First-principles data

Compound, Space group, Case, Theory, Remark, Result
Hg₃MgSe₃Te, Pmm2, -, DFT-PBEsol, -, cell volume per atom 29.5 Å³ per atom
In3Te4, R-3m, -0.5% biaxial strain in the (0001) plane, rVV10, -, minimum optical phonon frequency ω_min at the Γ point (imaginary modes negative) 16.48 cm⁻¹
Zr2Ti2GeSi, P4mm, -1% biaxial strain in the (001) plane, LAK, -, cell volume per atom 18.2 Å³ per atom
SrBaPBr, R3m, -, DFT-PBEsol, without LO-TO splitting, highest phonon wavenumber at q = 0 (without LO–TO splitting) 238 cm⁻¹
ZnCd₇S₈, P3m1, -, DFT-PBEsol, -, minimum optical phonon frequency ω_min at the Γ point (imaginary modes negative) 20.89 cm⁻¹; average κ_L at 300 K 7.949 W/m·K; lattice thermal conductivity perpendicular to the c axis at 300 K 8.385 W/m·K; c-axis component of the lattice thermal conductivity tensor at 300 K 7.077 W/m·K; orientation-averaged phonon thermal conductivity at 300 K for isotopically pure material 8.254 W/m·K
MoNb₂O₈, P1, -, DFT-PBEsol, without LO-TO splitting, highest phonon wavenumber at q = 0 (without LO–TO splitting) 943 cm⁻¹
AlGa₃InN₅, R3m, +0.8% biaxial strain in the (0001) plane, DFT-PBEsol, without LO-TO splitting, highest phonon wavenumber at q = 0 (without LO–TO splitting) 756 cm⁻¹
Cd₂PbRb₂Te₄, C2/m, on the lattice of Rb2PbCd2Se4, DFT-HSE06, -, minimum optical phonon frequency ω_min at the Γ point (imaginary modes negative) 39.20 cm⁻¹